SiO2(101) (α-cristobalite, single SiOH: 4.9 nm⁻²), surface O atom (bonded to H and Si, and to Hf of the adsorbate; level with the adsorbate-free surface's top heavy atom) beside the adsorbed product of the step Hf-O-H* + Sn(NMe2)4 → Hf-O-Sn(NMe2)3* + HNMe2 (earlier: HfCl4 binds at O-H and loses Cl as HCl, then H2O replaces the grafted group's Cl with OH, releasing HCl (three times)), coverage 0.61 per nm² / r²SCAN ΔSCF on r²SCAN+rVV10 geometries (remark: its lab check passed, but had no case like this; the product may have lower forms) / O 1s BE (vs. E_vac of the adsorbate-free surface, one-point calibration to experiment) 539.43 eV / O 1s chemical shift referenced to the substrate's own O 1s line 1.46 eV / O 1s CLS in the initial-state approximation, relative to the substrate peak 1.32 eV / relaxation contribution to the O 1s chemical shift with respect to the substrate peak 0.14 eV